crystal; case; functional; remark; intensity-weighted mean harmonic frequency [1/cm]
Si(100)-(2×1) with 0.5 ML OH and 0.5 ML H (one of each on every dimer, OH all on one side of the row); "band of the umbrella of CH3 bonded to C (mixed with the wag of CH2 bonded to C and N; 3 modes per cell) at the reacting site after the step O-H* + Hf(NEtMe)4 → O-Hf(NEtMe)3* + HNEtMe, 1.2 nm² cell"; rev-vdW-DF2; the product may have lower forms; 1349